zincblende Al₀.₇₅Sc₀.₂₅N with 2.08% of the cations replaced by Si and 2.08% of the anions by C, 0 GPa, Al₃₅Sc₁₂SiCN₄₇ quasirandom supercell, single configuration
functional: r²SCAN+rVV10
effective coordination number of N: 3.8
average bond length of N: 1.932 Å
effective coordination number of C: 3.8
average bond length of C: 1.927 Å

substrate-free ZrO₂ film 6 cation layers thick, cut parallel to the (110) plane of the tetragonal P42/nmc crystal, indexed with a = 3.6 Å, b = 3.6 Å, c = 5.2 Å, 2 × (O → 2 F) per 26 Å² surface cell on each side
functional: r²SCAN on r²SCAN+rVV10 geometries
remark: not checked against measurements; the bare film is only metastable; it may have no barrier to the lower form; only metastable
ΔE per O → 2 F exchange vs. the bare slab (HF in, H₂O out, negative if favorable): -2.761 eV

HfSiO₄ (hafnium silicate) (I4₁/amd, #141), v_O–Y_Hf complex, charge +1, atom: Y with 7 O at 2.15 to 2.37 Å, part of the defect
functional: r²SCAN ΔSCF
remark: such values missed their lab check, which had only other elements
Y 3d BE shift referenced to the yttrium-on-hafnium defect with charge -1: 1.04 eV
Y 3d initial-state CLS vs. Y_Hf (q = -1): 1.08 eV
Y 3d XPS shift due to final-state effects (referenced to yttrium substituting for hafnium in the -1 charge state): -0.04 eV

reaction Ir(C2H4)2(acac)* → Ir(C2H4)2* + acac* on Ir(211) precovered with 2.2 Si per nm², 1.82 nm² cell, acac: acetylacetonate
functional: harmonic transition-state theory on optB88-vdW//rev-vdW-DF2
remark: the same calculation in rev-vdW-DF2 missed its lab check on clean surfaces' barriers; an adsorbed state may be short-lived; may be too fast, as any rise to the separated fragments isn't counted
log10 of the forward rate constant in s⁻¹ at 200 °C: 7.6
log10 of the forward rate constant in s⁻¹ at 300 °C: 8.6
log10 of the forward rate constant in s⁻¹ at 400 °C: 9.3

germanium on the indium site with added hydrogen near the interface of a-HfO₂ on a-In₂O₃, at a depth of 3.1 Å in amorphous In₂O₃ from interface 1
functional: HISS
remark: one site in one model; includes a wider rearrangement of the stack; its depth differs with its charge; not checked against measurements
dissociation energy for release of a free H atom, EF = E_VBM of a-In₂O₃: 6.05 eV
binding energy Eb referenced to an isolated H atom, positive for a bound state, for the Fermi level at the middle of the amorphous In₂O₃ band gap: 4.57 eV

H adsorbed on clean Au(100), coverage 0.7 nm⁻², 1.34 nm² surface cell
functional: r²SCAN+rVV10
⟨q_Bader⟩, added H, CN_Au = 2: -0.06 e
mean H-Au bond length for added hydrogen bonded to 2 Au: 1.762 Å

copper atom adsorbed on Al-terminated θ-CuAl₂(001) precovered with H at 19.2 per nm², surface cell area 1.46 nm²
functional: RPBE//rev-vdW-DF2
remark: the same calculation in rev-vdW-DF2 missed its lab check on clean surfaces
formation energy referenced to solid Cu: -0.24 eV

α-quartz silica, S_O–Mg_Si complex, charge +1, spin 1/2, about C1 symmetry, nucleus: O with 1 S at 1.59 Å and 1 Si at 1.72 Å, 1.59 Å from the atom with the most spin
functional: r²SCAN on HSE06 geometries
remark: this charge is never the stable one; in a test radical the isotropic part was over 25% off the all-electron value
Fermi contact hyperfine coupling a_iso of ¹⁷O: -23.9 MHz
anisotropic part b of the ¹⁷O hyperfine interaction (A∥ = a_iso + 2b): -23.7 MHz

monoclinic hafnium oxide (P2₁/c, #14), Liᵢ–Ti_Hf complex, spin-1 center in the -1 charge state, symmetry close to C1
functional: DD-PBE0 on HSE06 geometries
total spin population on the Hf atoms: 0.11 electrons
total spin population on the Li atoms: 0.05 electrons
total spin population on the O atoms: 0.27 electrons
total spin population on the Ti atoms: 1.57 electrons

isolated slab with 6 metal-atom layers built from bulk P21/c HfO₂ in the (-111) orientation, both faces carrying 2 H₂O each, Y-doped (2 Y for Hf, 1 V_O) per 44 Å² cell, dopants in the outermost cation plane
functional: r²SCAN+rVV10
remark: not checked against measurements; includes a lasting rearrangement of the host; sensitive to the arrangement of H; the k-mesh can miss a band edge
ionization energy (IE) on the side nearer the dopant atoms: 6.11 eV
IP (far surface): 6.53 eV
electron affinity of the surface near the dopants: 1.49 eV
EA (far face): 1.91 eV
computed energy band gap (counting any surface states): 4.6 eV

Tl-doped Si₃Ge (P-4m2, 1.5×10²¹ cm⁻³, 12.5% of Ge sites substituted), non-SOC calculation, ordered alloy host at its undoped r2SCAN lattice constants, periodic neutral impurity array
functional: r2SCAN meta-GGA
remark: not checked against measurements
energy of the lowest VBM-derived level in the doped crystal relative to the undoped VBM: -0.818 eV
Bloch spectral weight of the lowest level of the split VBM: 15 %
valence band edge shift due to doping (second split component from the bottom): 0.343 eV
spectral weight of the second-lowest sublevel of the split valence band edge: 82 %

B at the [1-10] Σ19 (331) symmetric tilt GB in fcc Cu, interstitial solute, areal density 0.9 nm⁻²
functional: r2SCAN meta-GGA
smallest distance between an boron atom and any copper atom: 2.05 Å
Bader charge qB of the B impurity: -0.35 e
dilation normal to the GB plane relative to the clean GB: 0.04 Å